Computed values

Q: What does PBEsol give for tetragonal SrCaLa4In2N2 in I4/mmm, tetragonal?
A: The incompressibility is 64 GPa.

Task: estimate the HSE06 result for tetragonal KMnTe2 in I-4m2, tetragonal.
Answer: magnetic moment 1.00 μB/atom

Q: What does r2SCAN give for monoclinic ZnHg3Se2STe in Pm, monoclinic?
A: The highest Gamma-point phonon wavenumber of the calculated cell is 280.3 cm⁻¹ and the mixing energy relative to Hg4Se2STe and Zn4Se2STe in the Pm structure is 7.617 meV/atom.

Q: What does LDA give for orthorhombic CsK2Br3 in Immm, orthorhombic?
A: The theoretical energy gap is 3.90 eV.

Task: estimate the LAK result for hexagonal SiGe in P-6m2, hexagonal.
Answer: theoretical minimum direct energy gap 1.091 eV

Q: What does SCAN give for trigonal BaInSiH in P3m1, trigonal?
A: The average volume per atom is 23.4 Å3/atom.

Task: estimate the r2SCAN+D3(BJ)-ATM result for La2O3 in Pnma.
Answer: frequency of the lowest Γ-point optical mode (negative values denote imaginary frequencies) 41.60 cm⁻¹, mean electronic dielectric constant ε_∞ 4.718 and directionally averaged long-wavelength refractive index 2.172
In the lab, La2O3 (P-3m1) shows an electronic permittivity of 4 (refractive index squared) and a refractive index of 1.89 (at 2000 nm).

Q: What does r2SCAN give for monoclinic Be2Si2P3Sb in C2, monoclinic?
A: The hole conductivity effective mass (directional harmonic mean) is 0.293 m_0 and the highest Gamma-point phonon wavenumber of the calculated cell is 572.3 cm⁻¹.

Q: What does N12 give for trigonal BaSr2As2 in P-3m1, trigonal?
A: The stiffness matrix element C44 is 24.65 GPa, the highest Gamma-point phonon wavenumber of the calculated cell is 150.7 cm⁻¹, the VRH Poisson's ratio is 0.288, the polycrystalline P-wave velocity is 3.400 km s⁻¹, the polycrystalline transverse sound velocity is 1.856 km s⁻¹ and the Debye temperature (elastic) is 187.7 K.

Task: estimate the HSE06 result for 10H-SiC in P3m1, trigonal (+0.5% uniaxial strain along [0001]).
Answer: theoretical minimum direct energy gap 4.148 eV
In experiments on unstrained SiC (cubic, F-43m), the smallest direct gap is 6.0 eV (300 K).

Task: estimate the MN15-L result for trigonal BaAl2ZrO6 in P-3m1, trigonal.
Answer: theoretical minimum direct energy gap 2.971 eV

Task: estimate the PBEsol result for rhombohedral In2GaP3 in R3, rhombohedral.
Answer: frequency of the lowest Γ-point optical mode (negative values denote imaginary frequencies) 55.48 cm⁻¹

Q: What does optPBE-vdW give for LiN3 in I4/mcm?
A: The frequency of the lowest Γ-point optical mode (negative values denote imaginary frequencies) is -114.7 cm⁻¹.

Task: estimate the MACE-MPA-0+D3(BJ) (machine-learned potential) result for monoclinic SrCaLi2HfSe5 in Cm, monoclinic.
Answer: average volume per atom 22.6 Å3/atom

Task: estimate the OFR2 result for hexagonal Ti4InSnC2 in P-6m2, hexagonal (remark: doubtful: it includes the strain energy of another functional's geometry).
Answer: E_f -0.82 eV/atom

Q: What does HISS give for orthorhombic Ba3Sr in Cmmm, orthorhombic?
A: The DOS within ~0.2 eV of E_F is 1.053 states/eV per atom.